Calculations on Al<sub>2</sub>MgTe<sub>4</sub> [I-4, No. 82] with r2SCAN and r2SCAN+rVV10 yield an ordinary refractive index of 2.507 and a refractive index for light polarized along the c axis of 2.547.
Calculations on 3R-MoSeS [R3m] with DFT (r2SCAN) yield an ordinary refractive index of 3.955 and a refractive index for light polarized along the c axis of 2.551.
With DFT (r2SCAN), we obtain for Ag2TiTeO6 [R3] an ordinary refractive index of 2.305 and a refractive index for light polarized along the c axis of 2.175.
With DFT (r2SCAN), we obtain for Cd$_{4}$Te$_{2}$SeS [I-42m] an ordinary refractive index of 2.627 and a refractive index for light polarized along the c axis of 2.622.
Calculations on ordered ZnSe<sub>0.25</sub>S<sub>0.75</sub> [R3m, No. 160] with DFT (r2SCAN) yield an ordinary refractive index of 2.383 and a refractive index for light polarized along the c axis of 2.378.
With r2SCAN and r2SCAN+rVV10, we obtain for Bi<sub>3</sub>InS<sub>6</sub> [Cmc2<sub>1</sub>, No. 36] a refractive index for light polarized along the a axis of 3.383, a refractive index for light polarized along the b axis of 3.294 and a refractive index for light polarized along the c axis of 3.363.
Calculations on ordered Cd<sub>0.2</sub>Zn<sub>0.8</sub>O [I-4m2, No. 119] with DFT (r2SCAN) yield an ordinary refractive index of 2.271 and a refractive index for light polarized along the c axis of 2.284.
Calculations on Na6Pb3P4S16 [R3m] with DFT (r2SCAN) yield an ordinary refractive index of 2.295 and a refractive index for light polarized along the c axis of 2.186.